Computed values

WRh (P4/mmm) by r2SCAN+rVV10 => D(E) averaged from about 0.2 eV below to about 0.2 eV above EF 0.461 states/eV per atom, mean magnitude of the group velocity on the Fermi surface 7.542 10⁵ m/s
IrNi4, (100)-oriented film, around 8 Å thick, {310} surface in the parent cubic setting, substitutional Cu on the outermost Ni sites by HISS => D(E) averaged from about 0.2 eV below to about 0.2 eV above EF 0.260 states/eV per atom, spin polarisation of the electronic states near the Fermi level -15.84 %, highest spin magnetic moment among all atomic sites 1.123 μB
VW2GeSi5 (I4mm), (110) facet, 4.5 Å slab by r2SCAN+SOC => D(E) averaged from about 0.2 eV below to about 0.2 eV above EF 0.546 states/eV per atom
AuZn (P213), (001) surface, 5.0 Å film by DFT-PBEsol (remark: doubtful) => D(E) averaged from about 0.2 eV below to about 0.2 eV above EF 0.431 states/eV per atom
InTeS2 (R-3m), (10-10) facet, 10.9 Å slab by BLYP => D(E) averaged from about 0.2 eV below to about 0.2 eV above EF 0.172 states/eV per atom
γ-LiFeO2 (I41/amd), (001) surface, 8.1 Å film by DFT-PBEsol => D(E) averaged from about 0.2 eV below to about 0.2 eV above EF 0.486 states/eV per atom, spin polarisation of the electronic states near the Fermi level -48.66 %, highest spin magnetic moment among all atomic sites 3.498 μB
CaAuZn3 (I4mm), (100) facet, 4.1 Å slab by DFT-PBEsol (remark: doubtful) => D(E) averaged from about 0.2 eV below to about 0.2 eV above EF 0.519 states/eV per atom
Hf3Si2 (P4/mbm) by GAM => D(E) averaged from about 0.2 eV below to about 0.2 eV above EF 0.656 states/eV per atom
YScAu2Ga2 (P-3m1), (11-20) facet, 4.4 Å slab by DFT-PBEsol => D(E) averaged from about 0.2 eV below to about 0.2 eV above EF 0.995 states/eV per atom
Ti4In3, (0001)-oriented film, ~12 Å slab cut parallel to {0001} of the hexagonal parent structure, with Mg occupying the outermost In sites by hybrid DFT (HSE06) => D(E) averaged from about 0.2 eV below to about 0.2 eV above EF 0.443 states/eV per atom, spin polarisation of the electronic states near the Fermi level -15.46 %, highest spin magnetic moment among all atomic sites 1.807 μB
CaLaPdAu (F-43m), (110) facet, 5.1 Å slab by DFT (r2SCAN) => D(E) averaged from about 0.2 eV below to about 0.2 eV above EF 0.773 states/eV per atom
RhNiZn2 (Fm-3m), (110) facet, 6.2 Å slab by DFT (r2SCAN) => D(E) averaged from about 0.2 eV below to about 0.2 eV above EF 0.578 states/eV per atom